At the HSE06 ΔSCF on r2SCAN+rVV10 geometries level, a surface Ga atom (bonded to 4 O, and to N of the adsorbate; 1.9 Å below the adsorbate-free surface's top heavy atom) beside the adsorbed product of the step O-Sn(NMe2)3* + H2O → O-Sn(NMe2)2(OH)* + HNMe2 (earlier: Sn(NMe2)4 binds at O-H and loses NMe2 as HNMe2) on hydroxylated (010) face of beta-Ga<sub>2</sub>O<sub>3</sub> bearing 5.8 terminal and 5.8 bridging OH groups per square nanometer (coverage 0.73 per nm²) (remark: its lab check passed, but had no case like this; its calibration, in a metal, may not carry over; the product may have lower forms) shows a Ga 2p3/2 BE (vs. E<sub>vac</sub> of the adsorbate-free surface, one-point calibration to experiment) of 1122.71 eV. According to PBEsol ΔSCF on r2SCAN+rVV10 geometries, a surface Ga atom (bonded to 3 N, and to Cl of the adsorbate; 0.2 Å below the adsorbate-free surface's top heavy atom; one of 2 alike) beside reacted SiHCl3 (split into Cl2HSi (on Ga and N) and Cl (on Ga)) on clean (10-10)-oriented GaN surface (coverage 1.01 per nm²) (remark: its lab check passed, but had no case like this; its calibration, in a metal, may not carry over; other products may be lower) has a Ga 2p3/2 BE (vs. E<sub>vac</sub> of the adsorbate-free surface, one-point calibration to experiment) of 1121.91 eV.